Simulation summary

When C on O's site next to Zn on In's site in bixbyite In2O3 in Ia-3 (charge +3, on the In site with 6 O at 2.13 to 2.23 Å) is calculated with DFT (r2SCAN) (remark: such values missed their lab check, which had only other elements), the initial-state In 3d core-level binding-energy shift relative to the perfect crystal (single atom 3.1 Å from the defect center, lower value of the 2 inequivalent sites at that distance) is 1.19 eV, the In 3d BE shift vs. defect-free bulk in the initial-state approximation (single atom 3.1 Å from the defect centre, higher-valued of 2 environments at this distance) is 1.37 eV, the initial-state ΔBE(In 3d) vs. defect-free crystal (single atom at r = 3.3 Å from defect center) is 1.38 eV and the mean initial-state In 3d binding energy shift of 2 atoms at 3.8 Å from the defect centre, relative to the pristine crystal is 0.80 eV.
When C on P's site next to a vacancy of P in zinc-blende InP in F-43m (charge +2) is calculated with DFT (r2SCAN) (remark: such values missed their lab check, which had only other elements; one k-point can split like atoms by about 0.3 eV), the initial-state ΔBE(In 3d) vs. defect-free crystal (single atom at r = 5.0 Å from defect center) is 1.11 eV, the mean initial-state P 2p binding energy shift of 4 atoms at 5.4 Å from the defect centre, relative to the pristine crystal is 0.21 eV, the mean initial-state P 2p binding energy shift of 3 atoms at 5.6 Å from the defect centre, relative to the pristine crystal is 0.64 eV, the initial-state ΔBE(P 2p) vs. defect-free crystal (single atom at r = 6.2 Å from defect center) is 0.20 eV and the initial-state ΔBE(P 2p) vs. defect-free crystal (single atom at r = 6.4 Å from defect center) is 0.64 eV.